Calculated properties

Formula & Space group & Case & Theory & Remark & Result & experimental value \\
\hline
BaCoO3 & Cmcm & (100) surface, 5.7 Å film & HSEsol & - & calculated band gap 2.32 eV & - \\
LaCo & P63/mmc & - & PBEsol+DMFT & - & largest lasting moment of a d shell in the paramagnet 0.431 μB; largest instantaneous moment of a d shell 1.471 μB & - \\
NaLiPdZnO4 & P2/m & - & DFT-PBEsol & - & mean distance from Na to its 6 nearest neighbours 2.271 Å; mean distance from Li to its 6 nearest neighbours 2.325 Å & - \\
PdAg4Sn & C2/m & - & TM & doubtful: it includes the strain energy of another functional's geometry & formation energy -0.13 eV per atom & - \\
SnGe11 & Pmm2 & neutral Ge vacancy (site 2 of 7), 24-atom cell, Ge-rich & optB88-vdW & doubtful: it includes the strain energy of another functional's geometry & formation energy 0.93 eV & - \\
InP & P42/mnm & (001) facet, 10.4 Å thick layer & vdW-DF3-opt2 & - & ionization energy 5.25 eV & InP (F-43m): ionisation energy 5.7 eV (photoemission threshold) \\
zircon-type ScVO4 & - & substitutional Pb impurity at the Sc site, 12.5% Pb doping & DFT-r2SCAN & - & lattice constant a 6.831 Å; lattice constant c 6.164 Å; mean distance from the doped site to its 8 nearest neighbours 2.391 Å; change in volume per atom 2.284 % & - \\
VTaNbC3 & P3m1 & - & HSEsol & - & density of states within about 0.4 eV of the Fermi level 0.302 states/eV per atom & - \\
A-type La2O3 & - & (10-11) facet, 11.8 Å thick layer & r²SCAN+D3(BJ)-ATM+SOC & - & ionization energy 2.38 eV & - \\
AlN & Fm-3m & Pd substituting for Al, 1 in 27 & DFT-r2SCAN & - & lattice constant a 4.056 Å; mean distance from the doped site to its 6 nearest neighbours 2.115 Å; change in volume per atom 1.358 % & - \\
AgCu2GaS4 & I-42m & - & r²SCAN+D3(BJ)-ATM & - & density of states within about 0.4 eV of the Fermi level 0.608 states/eV per atom & - \\
BaSrGe3 & C2/c & substitutional Bi impurity at the Ge site (site 2 of 3), on 1 of 18 sublattice sites & DFT-r2SCAN & - & density of states within about 0.4 eV of the Fermi level 0.384 states/eV per atom & - \\